DFT results

* free-standing wurtzite (P6_3mc) ZnO(10-10) slab with 6 cation layers, 2 by 1 cell, each surface having taken up 2 H2O for every 34 Å²: PBEsol on r²SCAN+rVV10 geometries (remark: not checked against measurements) energy relative to bulk wurtzite (P63mc) and isolated H2O at 0 K -53.8 meV per cation
* a free-standing (11-20) film of 10 cation layers cut from wurtzite (P63mc) AlN, with 4 H2O taken up on each face per 27 Å² cell: r²SCAN on r²SCAN+rVV10 geometries (remark: not checked against measurements) energy relative to bulk wurtzite (P63mc) and isolated H2O at 0 K -389.5 meV per cation
* free-standing wurtzite (P6_3mc) GaN(11-20) slab with 10 cation layers, H2O coverage of 4 per 29 Å² on each side: r²SCAN on r²SCAN+rVV10 geometries (remark: not checked against measurements) energy relative to bulk wurtzite (P63mc) and isolated H2O at 0 K -280.6 meV per cation